Calculated properties

Formula & Symmetry & System & Functional & Remark & Result \\
\hline
RuO(PhEt) adsorbed on Ru(10-11) & - & PhEt: ethylbenzene & rev-vdW-DF2 & - & net QTAIM charge on the adsorbate -1.15 e; ΔΦ upon adsorption (1 adsorbate per 1.59 nm²) -0.82 eV; ω_max of the adsorbate (harmonic) 3044 cm-1 \\
α-cristobalite SiO2(101) with 4.9 Q³ silanols/nm² & - & C atom (in C8H21HfO4; bonded to 3 H and C; C-C 1.52 Å; one of 2 alike) of reacted Hf(OEt)4 (turned into C8H21HfO4 (with H from the slab, on O)), adsorption density 0.61 nm⁻² & PBEsol ΔSCF on r2SCAN+rVV10 geometries & not checked against measurements; other products may be lower & core-level C 1s binding-energy shift (relative to C bonded to 3 H and C in gaseous Hf(OEt)4) -0.65 eV \\
aqueous [RuF3(H2O)3]⁻ & - & octahedral, singlet & ωB97M-V/SMD//B3LYP-D4 with no outer waters & - & WBI_min(Ru–F) 0.32; greatest Wiberg index W(Ru–F) 0.33; smallest Ru–O(water) Wiberg bond index (WBI) 0.24; maximum Ru–OH₂ Wiberg bond index 0.25 \\
W & Im-3m & solute Cu on the (110) surface, unreconstructed, with the step along [1-11], on the vicinal (5 4 -1) surface with terraces 11.6 Å wide, one Cu per 8.2 Å of step, with Cu in place of a step-edge W atom & DFT-PBEsol & - & height relative to the unrelaxed step edge -0.21 Å; lateral offset from the unrelaxed step edge toward the lower terrace -0.13 Å; minimum Cu-W distance 2.52 Å \\
CH3C(CH3)C(CH3)CH3 on Al-terminated RuAl(100) & - & - & rev-vdW-DF2 & this method missed its lab check & chemisorption or physisorption energy (negative if bound) -0.64 eV; ΔE_f [CH4(g)/H2(g) reference] 3.84 eV \\
two-atom system of uncharged Cr and Au in free space & - & lowest electronic state found, relative to the separated-atom limit & scalar-relativistic PBE0 & not checked against measurements & interaction energy at a separation of 2.2 Å -1.496 eV \\
cluster of 4 Ni atoms on a WS2 monolayer & - & minimum-energy configuration found, non-reacted with the surface & DFT-PBEsol & the same calculation in r2SCAN+rVV10 missed its lab check & energy released per atom when isolated adatoms aggregate into the cluster (positive if exothermic) 0.13 eV; reaction energy for cluster(N) → cluster(N−1) + isolated adatom, all adsorbed 0.18 eV; formation energy per atom with respect to bulk metal 1.52 eV; per-atom atomization energy of the supported cluster, to free atoms and the bare surface 3.94 eV; fragmentation energy, N → 2 + 2 atoms, both fragments adsorbed 0.34 eV \\
hydroxylated monoclinic-phase HfO2 (-111), OH site density 2.3 per nm² terminal plus 2.3 per nm² bridging & - & reaction O-Hf(C5H5)(NMe2)2* + O3 → O-Hf(C5H5)(NMe2)(NMeCH2-OOOH)* (oxidant's insertion; following O-H* + HfCp(NMe2)3 → O-Hf(C5H5)(NMe2)2* + HNMe2; the grafted Hf is bonded to two O of the surface), A = 1.31 nm² per surface cell & transition-state theory on rev-vdW-DF2//r2SCAN+rVV10 & not checked against measurements; a barrierless path may exist; a higher saddle may lie on the way; its electronic state is in doubt; one determinant describes ozone poorly & decadic logarithm of the rate per available site in 1/s, from the gas phase over the barrier, at 1 Torr and 200 °C 3.8; decadic logarithm of the rate per available site in 1/s, from the gas phase over the barrier, at 1 Torr and 300 °C 3.6; decadic logarithm of the rate per available site in 1/s, from the gas phase over the barrier, at 1 Torr and 400 °C 3.5 \\
a-InGaZnO4 & - & O atom (of a hydroxyl; neighbours Zn at 1.97 Å (which has 4 O), Zn at 2.10 Å (5 O), In at 2.18 Å (6 O); H at 0.993 Å; 0.99 Å from the defect) at interstitial H (charge -1; as a hydroxyl; nearest metals Zn at 2.4 Å, Zn at 2.5 Å, Zn at 2.6 Å, In at 2.6 Å and Ga at 2.8 Å) & DFT-r2SCAN & not checked against measurements; a learned potential made the glass; it may ionize in a larger cell; metals trap two of the electrons, and in HSE06 such forms are almost never as stable as charge +1; without the cell's charged background, about 0.2 eV higher per unit of positive charge; with the core hole its sign may differ & ΔE_B(O 1s, initial state) with respect to the pristine-film O average 0.94 eV; initial-state O 1s core-level shift (CLS) from the same atom's binding energy in the pristine structure 0.61 eV \\
POBr2⁻ + Br dissociation channel of electron attachment to an isolated POBr3 molecule & - & - & r2SCAN-D4//ωB97X-D3(BJ) & not checked against measurements & thermochemical threshold at 0 K -0.86 eV \\
S substituting for Co at the Σ9 (221)[1-10] symmetric tilt grain boundary in fluorite CoSi2 & - & one solute atom per 1.27 nm² & RPBE & not checked against measurements & effect of solute on work of separation, per solute atom, Rice-Wang (positive = cohesion-enhancing, negative = embrittling), without solute rearrangement to other surface sites -2.20 eV \\
iPrOH adsorbed on Mo(110), with half a layer of O in threefold hollows (2×1) & - & molecularly adsorbed at 0.89 per nm² & r2SCAN+rVV10 & - & net atoms-in-molecules (Bader) charge on the adsorbate 0.07 e; adsorption-induced work function change -1.08 eV \\
Cl-covered Si(001)-2×1 & - & reaction PH3(g) + Cl* → PH2* + HCl(g) (exchange with a surface group; the two bonds swap partners) at a surface Si atom, 2.36 nm² cell & transition-state theory on rev-vdW-DF2//r2SCAN+rVV10 & not checked against measurements & decadic logarithm of the rate per available site in 1/s, from the gas phase over the barrier, at 1 Torr and 400 °C -3.8; decadic logarithm of the rate per available site in 1/s, from the gas phase over the barrier, at 1 Torr and 600 °C -2.4; decadic logarithm of the rate per available site in 1/s, from the gas phase over the barrier, at 1 Torr and 800 °C -1.4; decadic logarithm of the rate per available site in 1/s, from the gas phase over the barrier, at 1 Torr and 1000 °C -0.7 \\
cubic BAs & F-43m & interstitial Mg, with the pure elements as reservoirs & r2SCAN with HSE06 band edges & a lower state may be missing; not checked against measurements & formation energy (E_F = E_g/2) 4.53 eV; energetically most favorable charge state, Fermi level halfway between VBM and CBM 2 e \\
[Ga(NH3)(H2O)5]³⁺(aq) ⇌ [Ga(NH3)(OH)(H2O)4]²⁺(aq) + H⁺(aq) & - & - & ωB97M-V/SMD//B3LYP-D4 with 12 explicit outer waters plus a DLPNO-CCSD(T) correction found without them & the same calculation in ωB97M-V/SMD missed its lab check; the method's mean absolute error on like measurements is 1.9 log units & pKa (25 °C) 2.1 \\
step Co(CH3NC(CH3)NCH2)* → Co* + CH3NC(CH3)NCH2* on the Al/Co-terminated CoAl(110) surface & - & - & r2SCAN+rVV10//rev-vdW-DF2 & this method puts whole depositions too far uphill; the energy of spin polarization is rev-vdW-DF2's; the program warned about an electronic state; the slab's lower magnetic state isn't used & reaction energy at infinite separation of the adsorbed species 0.30 eV \\
amorphous multicomponent oxide with In, Ga and Zn cations in a mole ratio of 2:1:1 & - & In atom (bonded to 5 O and 1 H; to 5 O without the defect; 1.88 Å from the defect) at interstitial H (charge -1; as H on metal; nearest metals In at 1.8 Å, In at 1.9 Å, Ga at 2.8 Å, In at 3.4 Å and Ga at 3.5 Å) & HSE06 on r2SCAN geometries & such values missed their lab check, which had only other elements; a learned potential made the glass; usually not the lowest form at this charge & QCC C_Q for In-115 61 MHz \\
bare Cu(111) & - & tetrakis(dimethylamido)hafnium adsorbed on a full inhibitor layer of butyl(dimethylamino)dimethylsilane (bound by SiMe2(nBu)(NMe2) → SiC8H20N* + ½ H2; 1.3 per nm²), 1.48 nm² cell & transition-state theory on r2SCAN+rVV10 & not checked against measurements; with estimated vibrations & k_B T² d ln k_des/dT for molecular desorption at 250 °C 0.77 eV; base-10 logarithm of the Arrhenius A factor for non-dissociative desorption in s⁻¹ at 250 °C 19.1; log10(k_des/s⁻¹) for molecular desorption at 150 °C 9.9; log10(k_des/s⁻¹) for molecular desorption at 250 °C 11.7; log10(k_des/s⁻¹) for molecular desorption at 350 °C 12.8 \\
Al2O3 (amorphous, bare surface) & - & MoCl5 adsorbed, A = 1.11 nm² per cell & transition-state theory on optB88-vdW//r2SCAN+rVV10 & not checked against measurements; one patch of a glass that a learned potential made; the adsorbed molecule has a nearly broken bond & k_B T² d ln k_des/dT for molecular desorption at 250 °C 2.61 eV; log10(k_des/s⁻¹) for molecular desorption at 150 °C -13.1; log10(k_des/s⁻¹) for molecular desorption at 250 °C -7.1; log10(k_des/s⁻¹) for molecular desorption at 350 °C -3.1; log10(k_des/s⁻¹) for molecular desorption at 450 °C -0.2 \\
InN & - & H substituting for N (HN), defects of charge +2 at 1×10²⁰ cm⁻³, 300 K, single-mode relaxation time approximation, no scattering by free electrons or holes & PBEsol (partly with r2SCAN force constants) + T-matrix and Boltzmann transport & the same calculation in r2SCAN missed its lab check on dopants that give free carriers; the defect's scattering is probably a little low; the host's gap nearly or wholly closes in this functional; rough, as an atom is too loosely held to be harmonic & upper cutoff frequency for 50% of the cumulative phonon thermal conductivity 1.8 THz; MFP below which phonons contribute 50% of the lattice thermal conductivity 100 nm \\
gaseous Zn(CF3)2 & - & name: bis(trifluoromethyl)zinc & B2GP-PLYP-D3(BJ)//ωB97X-D3(BJ) & - & first vertical ionization energy 11.26 eV \\
gas-phase dissociative electron attachment e⁻ + AlMe2(StBu) → AlMe2⁻ + StBu & - & - & B2GP-PLYP-D3(BJ)//ωB97X-D3(BJ) & not checked against measurements & thermochemical threshold at 0 K 3.15 eV \\
4L-WSe2 in the AbA/CaC/BcB/CbC configuration & - & stacking notation starts at the bottom, capitals mark anions & rev-vdW-DF2 with spin-orbit coupling & not checked against measurements & electrostatic potential offset of layer 2 relative to layer 1 (averaged over each layer's atoms, layers labelled from the bottom) 61.4 mV; electrostatic potential offset of layer 3 relative to layer 2 (averaged over each layer's atoms, layers labelled from the bottom) 51.8 mV; electrostatic potential offset of layer 4 relative to layer 3 (averaged over each layer's atoms, layers labelled from the bottom) -8.8 mV \\
SiI3OC(CH3)(CHC(CH3)(O)) adsorbate on the Ni/Si-terminated (111) surface of NiSi & - & - & optB88-vdW//rev-vdW-DF2 & the same calculation in rev-vdW-DF2 missed its lab check; a lower, chelated state may have been missed & chemisorption or physisorption energy (negative if bound) -2.51 eV; ΔE_f (references: CH4(g), H2O(g), SiH4(g), HI(g), H2(g)) 0.19 eV \\